Formula  Symmetry  Case  Theory  Remark  Result
AsCl5  P63/mmc  -  rev-vdW-DF2  -  lowest optical phonon frequency at Γ (imaginary shown as negative) -25.30 cm^-1
CO2-III  Cmce  +2.25% biaxial strain parallel to (010), zero out-of-plane strain  DD-RSH-CAM  -  calculated energy band gap 12.51 eV
Bi6S2Te7  C2/m  -4.5% biaxial strain parallel to (100), zero out-of-plane strain  GW (G0W0 from r²SCAN)  -  calculated energy band gap 0.51 eV
B4N2PAs  P3m1  -  GGA-PBEsol  -  formation enthalpy -0.12 eV per atom
Mo4AuGeC2  P-6m2  -  HSE  -  mean atomic volume 13.4 A^3/atom
Pb2CdSSe2  I4mm  -  r²SCAN  -  unit-cell edge length a 4.247 Å; c-axis lattice parameter 17.70 Å; mass density 7.459 g/cm³; mean NN distance 2.796 Å
SrPd4O8  R-3m  -  GGA-PBEsol  -  calculated energy band gap 0.00 eV
FeCo2B  Pnma  biaxially strained by +2.4% in the (010) plane  r²SCAN  -  net spin moment 1.41 μB per atom
BaCdBiBr  P4/nmm  -  r²SCAN  without LO-TO splitting  top zone-centre optical mode 145 cm^-1
FeRhAl2  P4/mmm  -  SevenNet-0 (machine-learned potential)  -  modulus of rigidity (Hill average) 53.40 GPa; VRH Young's modulus 143.0 GPa; stiffness matrix element C11 164.9 GPa; stiffness matrix element C12 121.2 GPa; stiffness matrix element C13 142.3 GPa; stiffness matrix element C33 226.3 GPa
La3ScBiSb3  Amm2  -  PET-OMat-S (machine-learned potential)  -  lowest optical phonon frequency at Γ (imaginary shown as negative) 49.46 cm^-1
CaAsS3  R-3  with the lattice vectors of CaPS3  rev-vdW-DF2  -  hole effective mass (harmonic mean over directions) 1.486 m0